Compound  Space group  Functional  Computed VBM–CBM gap [eV]
rhombohedral ordered SnSe1.5Te0.5  R3m  HSE  0.00